Crystal & Symmetry & Theory & Correction by diffusion Monte Carlo to the cohesive energy [eV per atom] \\
\hline
rock salt KCl & Fm$\bar{3}$m, no. 225 & diffusion Monte Carlo on cohesion (with LDA's fixed nodes, against r2SCAN) & 0.04 \\
KZrS2F & P21/m & diffusion Monte Carlo on cohesion (with LDA's fixed nodes, against r2SCAN+rVV10) & -0.15 \\
Rb3AsS4 & I-43m & diffusion Monte Carlo on cohesion (with LDA's fixed nodes, against r2SCAN) & 0.05 \\
Li$_{3}$BN$_{2}$ & I4$_{1}$/amd, no. 141 & diffusion Monte Carlo on cohesion (with LDA's fixed nodes, against r2SCAN) & -0.01 \\